Computed values

Zn replacing Hf near the interface of an amorphous HfO2 layer on amorphous In3GaZn2O8, interface 2, depth 0.9 Å into a-HfO2, 8 oxygen neighbors; HISS (remark: one site in one model; a metastable level in HSE06; includes a wider rearrangement of the stack; involves a charge at which the stack's own anions bond to each other; the same calculation in HSE06 missed its lab check); transition level above valence band of amorphous In3GaZn2O8 (+1/0) 1.19 eV; transition level above valence band of amorphous In3GaZn2O8 (0/-1) 2.37 eV
O interstitial near the amorphous Al2O3/amorphous In3GaZn2O8 interface, site 2.9 Å deep on the a-Al2O3 side of interface 2, coordination 2 Al + 1 In for q = +2, 2 Al + 1 Zn for q = -2; TASK (remark: one site in one model; a metastable level in HSE06; the glass itself may hold the carrier; includes a wider rearrangement of the stack; not converged with the cell's size; its depth differs with its charge; the same calculation in HSE06 missed its lab check); transition level above valence band of amorphous In3GaZn2O8 (-1/-2) 0.08 eV